Compound, Space group, System, lab value, Functional, Remark, Result
rhombohedral Zn4MgO5, R-3m, -1% (0001) biaxial strain, -, DFT-r2SCAN, -, total energy per atom referenced to zero strain 2.262 meV per atom; mean biaxial stress (tension positive) -3.767 GPa
tetragonal TaSbO5, I4mm, -, -, DFT-r2SCAN, doubtful, m_h* (harmonic average over directions) 1.476 m_e
trigonal Sn2SSe3, P3m1, "(0001)-plane biaxial strain: -2.25%, cell clamped out of plane", -, PBE+D3(BJ), -, average distance from each atom to its closest neighbor 2.661 Å; d_min(S–first shell) 2.599 Å; largest S–ligand distance in the first coordination shell 2.599 Å
trigonal CuAu2, P-3m1, -0.75% (0001) biaxial strain, -, AM05, -, average volume per atom 15.2 A^3/atom
trigonal SnSi5C6, P3m1, under uniaxial strain of -3% in the [0001] direction, -, DFT-PBEsol, -, average volume per atom 11.0 A^3/atom
alpha-CsPbI3, Pm-3m, -, -, DFT-r2SCAN, -, calculated VBM–CBM gap 1.80 eV
A15 IrNb3, -, -2.4% (001) biaxial strain, -, DFT-PBEsol, "doubtful: the k-mesh, or the interpolation on it, may be too coarse", density of states within about 0.2 eV of the Fermi energy 0.668 states/eV per atom
CuAu-ordered Ga2AsP, -, -1.5% (001) biaxial strain, "unstrained GaP0.5As0.5 (alloy, F-43m): band gap = 2.05 eV", PW91, -, calculated VBM–CBM gap 0.85 eV
tetragonal VHf2AlO8, I-4, -, -, DFT-PBEsol, -, m_e* 2.81 m_e
orthorhombic AlGaP2, Pmc21, -, -, PBE+D3, -, average volume per atom 20.5 A^3/atom
tetragonal NiPt2Fe, P4/mmm, "(110)-plane biaxial strain: +3%, cell clamped out of plane", -, DFT-PBE, -, density of states within about 0.2 eV of the Fermi energy 0.871 states/eV per atom; DOS spin polarization near E_F -56.24 %; highest spin moment of any atom 3.254 Bohr magnetons; total energy per atom referenced to zero strain 34.15 meV per atom; mean biaxial stress (tension positive) 12.39 GPa
PbSi4, R3m, -, -, PET-OMat-S (machine-learned potential), -, average volume per atom 24.0 A^3/atom